Simulation summary

Task: estimate the rev-vdW-DF2//r²SCAN+rVV10 result for the reaction Si2Cl6 → Si(SiCl3)Cl2* + Cl* at a full inhibitor layer of butanethiol (bound by BuSH → C4H9S* + ½ H2; 6.1 per nm²) on bare W(110) (1.48 nm² cell) (remark: not checked against measurements; from a constrained structure, not a true saddle; the inhibitors move aside, over an unknown barrier).
Answer: transition-state energy (relative to the separated reactants) 2.85 eV, activation barrier (from the adsorbed state) 3.15 eV and shift of the transition-state energy by the inhibitor (inhibited less uninhibited surface, each at its best site) 3.42 eV

Q: What does transition-state theory on rev-vdW-DF2//r²SCAN+rVV10 give for the reaction [C2H4S2]H* + Ru(EtCp)2 → [C2H4S2]Ru(EtCp)* + EtCpH (Ru(EtCp)2 = bis(ethylcyclopentadienyl)ruthenium) at a full inhibitor layer of 1,2-ethanedithiol (bound by ethanedithiol → C2H5S2* + ½ H2; 6.1 per nm²) on clean copper (111) surface (1.48 nm² periodic slab, gas held at 10 Pa) (remark: not checked against measurements; with estimated vibrations)?
A: The log10 of the net rate per site in s⁻¹, ignoring competing reactions (150 °C) is -11.2, the log10 of the net rate per site in s⁻¹, ignoring competing reactions (250 °C) is -9.2 and the log10 of the net rate per site in s⁻¹, ignoring competing reactions (350 °C) is -7.7.

Q: What does transition-state theory on rev-vdW-DF2//r²SCAN+rVV10 give for the reaction RuCpEt(CO)2 → Ru(C5H5)Et(CO)* + CO* (RuCpEt(CO)2 = dicarbonyl(cyclopentadienyl)(ethyl)ruthenium) at a full inhibitor layer of butanethiol (bound by BuSH → C4H9S* + ½ H2; 5.6 per nm²), less one molecule per cell, on clean TiN (100) facet (1.78 nm² periodic slab, gas held at 10 Pa) (remark: not checked against measurements; a higher saddle may lie on the way; a spectator ligand has slipped on or left its metal; an unconfirmed saddle; its electronic state is in doubt; the inhibitors move aside, over an unknown barrier; the product can fall back, so it assumes a further step that takes 1 s; the reference layer relaxed to a lower form; with estimated vibrations)?
A: The log10 of the net rate per site in s⁻¹, ignoring competing reactions (150 °C) is -40.3, the log10 of the net rate per site in s⁻¹, ignoring competing reactions (250 °C) is -35.8 and the log10 of the net rate per site in s⁻¹, ignoring competing reactions (350 °C) is -32.6.

Q: What does ωB97M-V//r²SCAN+rVV10 give for the reaction O-[C3H9Si]* + TiBr4 → O-TiBr3* + [C3H9Si]Br at a full inhibitor layer of (dimethylamino)trimethylsilane (bound by SiMe3(NMe2) + H* → SiC3H9* + C2H7N; 2.8 per nm²), less one molecule per cell, on a-SiO2 with an OH site density of 4.1 sites/nm² (slab cell with a surface area of 1.45 nm²) (remark: not checked against measurements; one patch of a glass that a learned potential made; the slab has a lower form)?
A: The transition-state energy (relative to the separated reactants) is 1.19 eV, the activation barrier (from the adsorbed state) is 1.77 eV, the reaction energy (from the separated reactants to the adsorbed products) is -0.18 eV and the reaction energy (from the separated reactants to the separated products) is 0.04 eV.

Task: estimate the HSE06-D3(BJ)//r²SCAN+rVV10 result for the reaction Ru(PhEt)(Et-chd·H)* + H2 → RuH(PhEt)* + Et-chd·H2 on amorphous HfO2 surface with OH groups at a density of 6.7 nm⁻², following the adsorption step Ru(PhEt)(Et-chd) + O-H* → O-Ru(PhEt)(Et-chd·H)* (slab cell with a surface area of 1.19 nm²) (remark: not checked against measurements; one patch of a glass that a learned potential made; the precursor's own reaction is doubtful).
Answer: reaction energy (from the separated reactants to the adsorbed products) 0.43 eV, reaction energy (from the separated reactants to the separated products) 0.69 eV and desorption energy of the gaseous product 0.25 eV

Q: What does optB88-vdW//r²SCAN+rVV10 give for the reaction [C6H12BO2]* + Ru(tmm)(CO)3 → [C6H12BO2]Ru(tmm)(CO)2* + CO (Ru(tmm)(CO)3 = tricarbonyl(trimethylenemethane)ruthenium) at a full inhibitor layer of pinacolborane (bound by HBpin → BC6H12O2* + ½ H2; 2.5 per nm²) on clean ruthenium (0001) surface (slab cell with a surface area of 1.57 nm²) (remark: not checked against measurements; a structure isn't fully relaxed; from a constrained structure, not a true saddle)?
A: The transition-state energy (relative to the separated reactants) is 2.74 eV and the activation barrier (from the adsorbed state) is 3.28 eV.